Calculated properties

According to r²SCAN, Cd-doped Ge (Fd-3m, 3.4×10²⁰ cm⁻³, 0.781 at.% substitutional Cd) (periodic array of neutral dopants, at the undoped r2SCAN lattice, no spin-orbit coupling, conduction band edge taken at L) (remark: not checked against measurements) has a shift on doping of the lowest level into which the valence band edge splits of -0.369 eV, a spectral weight of the lowest level into which the valence band edge splits of 24 %, a shift on doping of the second-lowest level into which the valence band edge splits of 0.195 eV and a spectral weight of the second-lowest level into which the valence band edge splits of 75 %. According to HSE, F replacing O adjacent to Hf replacing Zr in m-ZrO2 (charge 0, spin 1/2, on the O site with 3 Zr at a mean 2.09 Å, about C1 symmetry, nucleus: Zr with 6 O at 2.12 to 2.26 Å and 1 F at 2.23 Å, with the most spin) (remark: hardly checked against measurements for such a metal; much of the isotropic part may be the PAW potential's error; the isotropic part is numerically unsure by about 3 MHz; the orbital term is left out, and may be large; the isotropic part lacks core polarization) has an isotropic ⁹¹Zr hyperfine coupling a of 80.4 MHz. At the r²SCAN level, As on P's site at the P core of the 90° Shockley partial in InP [F-43m] (Burgers vector 1/6⟨112⟩, line along ⟨110⟩, glide plane (111), core structure: glide set, with the double-period reconstruction, one defect per 16.7 Å of line) (remark: this method missed its lab check in Si) shows a binding energy to the dislocation (positive if they attract, Fermi level 0.49 eV above the valence band) of 0.10 eV and a binding energy to the dislocation (positive if they attract, Fermi level 1.03 eV above the valence band) of 0.10 eV. At the HSE level, B replacing Mg adjacent to Na replacing Mg in MgO (in its lowest form at each charge) (remark: not checked against measurements) shows a relaxation volume (charge -1, Fermi level at the valence band top) of 7.2 Å³ and a relaxation volume (charge -1, Fermi level at the conduction band bottom) of -3.2 Å³. According to r2SCAN+rVV10 with HSE06 band edges, Br replacing Sb in GaAlSb2 [No. 115] (an ordered alloy, with the pure elements as reservoirs) (remark: not checked against measurements) has a formation energy with Fermi level in mid gap of 0.86 eV and a most stable charge with Fermi level in mid gap of 2 e. According to DD-PBE0 on r2SCAN geometries, an extra Ir atom in amorphous MgAl2O4 (mean over cells' lowest sites) (remark: not checked against measurements; a learned potential made the glass) has a transition level above valence band (+3/+2) of 2.92 eV, a transition level above valence band (+2/+1) of 3.10 eV and a transition level above valence band (+1/-1) of 4.72 eV. According to transition-state theory on ωB97M-V//r2SCAN+rVV10, the reaction NH3(g) → NH2* + H* (dissociative adsorption; NH2 goes to the Ga atom and H to the N atom) at two bonded surface atoms (bare Ga and bare N) on clean GaN(10-10) surface under +1.5% in-plane strain (1.35 nm² cell) (remark: r2SCAN+rVV10 missed its lab check on barriers) has a log10 of the rate constant of crossing the barrier in s⁻¹ (from the adsorbed state, 700 °C) of 9.2, a log10 of the rate constant of crossing the barrier in s⁻¹ (from the adsorbed state, 900 °C) of 9.9 and a log10 of the rate constant of crossing the barrier in s⁻¹ (from the adsorbed state, 1100 °C) of 10.4. According to r2SCAN+rVV10, a bilayer of WSiGeN4 (N-Ge-N-W-N-Si-N from the bottom) on MoSi2N4 with its upper layer shifted 1/6 of the cell's long diagonal from AbBcBbA AbBcBbA stacking (sites lettered from the bottom, anions in capitals, strained to a common lattice, AbBcBbA BcCaCcB is at 1/3) (remark: not checked against measurements) has an energy relative to AbBcBbA BcCaCcB stacking of 42.64 meV per unit cell, an interlayer spacing between the facing atomic planes of 3.195 Å and an electrostatic potential step (vacuum above minus below) of 574.5 mV.